Q: What does r²SCAN with semicore states give for an In atom (bonded to 5 O at 2.04 to 2.23 Å) (the lower in coupling of 2 such) in amorphous InGaZnO4 of low density (4.75 g/cm³) (defect-free, quenched sample 8) (remark: such values missed their lab check, which had only other elements; a learned potential made the glass)?
A: The quadrupole coupling C_Q of ¹¹⁵In is -328 MHz.